r2SCAN meta-GGA predicts that Sn incorporated on the Bi sublattice in a sheet of BiSbSeTe2 (1 in every 4 substituted) has a work function of 5.0 eV. DFT-LDA predicts that the (100) surface of AuSn2 in Pbca (6.9 Å film) has a work function of 4.3 eV. DFT (PBE) gives a (100)-oriented PtNiGe2 surface in Pmn21 (5.5 Å thick) a work function of 4.5 eV. DFT (PBEsol) predicts that a (11-20)-oriented TaSi2C3 surface in P3m1 (7.9 Å thick) has a work function of 4.3 eV. r2SCAN meta-GGA predicts that the (0001) surface of trigonal Te in P3121 (9.9 Å film) has a work function of 4.6 eV. Measurements on Te (P3121) find a work function of 4.73 eV (approximate, photoelectric threshold). DFT (PBEsol) predicts that a (001)-oriented MnP-type NiSi surface (14.0 Å thick) has a work function of 4.5 eV. Experiment gives NiSi (Pnma) a work function of 4.84 eV (approximate value). r2SCAN meta-GGA predicts that the (110) surface of Pt2Pd4GeSi2 in Amm2 (5.2 Å film) has a work function of 4.7 eV. PBE+D3(BJ) gives a 2D form of InGaSe3 in R3m (layer count 2) (remark: doubtful) a work function of 6.1 eV. HSE06 hybrid DFT gives a (110)-oriented RuGe surface in Pm-3m (4.3 Å thick) a work function of 4.7 eV. PBE+D3(BJ) predicts that a 2D form of TiS2 in P-3m1 (layer count 5) has a work function of 5.8 eV. DFT (PBEsol) gives a (100)-oriented PtNiSi2 surface in Pmn21 (10.5 Å thick) a work function of 5.0 eV. DFT (PBEsol) gives a (11-20)-oriented MgIn2N2 surface in R-3m (10.0 Å thick) (remark: doubtful) a work function of 4.0 eV. DFT (PBEsol) predicts that a (010)-oriented Pt2Mo-type VNi2 surface in Immm (8.8 Å thick) has a work function of 4.6 eV. DFT (PBEsol) predicts that the (110) surface of Pd2LiBi in P4/mmm (9.7 Å film) has a work function of 4.0 eV. DFT-LDA predicts that a 2D form of ZrSiTe in P4/nmm (layer count 2) (remark: doubtful) has a work function of 4.9 eV. DFT (PBE) gives a 2D form of CuNi2I6 in C2/m (layer count 2) (remark: not the ground state) a work function of 5.3 eV. DFT (PBE) predicts that the (001) surface of β-FeB in Pnma (6.0 Å film) has a work function of 4.6 eV. As measured, FeB (Pnma) has a work function of 3.6 eV. DFT-LDA predicts that a (001)-oriented HfVGe surface in I4/mmm (7.2 Å thick) has a work function of 3.5 eV. r2SCAN meta-GGA predicts that the (100) surface of Nb2CN in Imm2 (7.5 Å film) has a work function of 4.0 eV. DFT (PBEsol) gives the (001) surface of NiB in Cmcm (5.9 Å film) a work function of 5.3 eV. DFT (PBE) gives a thin (111)-oriented layer of ScIn3 (around 13 Å in thickness) a work function of 4.0 eV. DFT-LDA gives a (111)-oriented L12 MnNi3 surface in Pm-3m (8.1 Å thick) a work function of 4.9 eV. DFT (PBEsol) gives a (001)-oriented MoSi2-type Ti2Zn surface (10.7 Å thick) a work function of 4.1 eV. DFT (PBEsol) predicts that a (11-20)-oriented Li4Ag2PbBi surface in R3m (9.4 Å thick) has a work function of 4.0 eV. DFT (PBE) gives a (110)-oriented WMoGe4 surface in Cmme (6.1 Å thick) a work function of 4.6 eV. DFT (PBEsol) gives a (111) film of Rh (about 11 Å thick, with Ir for the outermost Rh) a work function of 5.6 eV. r2SCAN meta-GGA gives a (10-10)-oriented hexagonal close-packed Tc surface (4.7 Å thick) a work function of 4.5 eV. Experiment gives Tc (P63/mmc) a work function of 4.88 eV (polycrystal). DFT (PBEsol) predicts that a (0001)-oriented TiGe surface in P63/mmc (10.1 Å thick) has a work function of 4.7 eV. vdW-DF predicts that a thin (100)-oriented layer of CoCuAl (approximately 7 Å thick, with Ti on the outermost Al sites) has a work function of 3.6 eV. DFT (PBE) gives a (010) film of Ba2AlAs (about 8 Å thick (on the ordered crystal's own axes), with Sn for the outermost Al) a work function of 3.1 eV. DFT (PBEsol) predicts that a (11-20)-oriented Si3C2Ge surface in P3m1 (8.1 Å thick) has a work function of 4.6 eV. revPBE gives Al incorporated on the Sn sublattice in a sheet of SnBiSbTe4 (1 in every 4 substituted) a work function of 4.4 eV.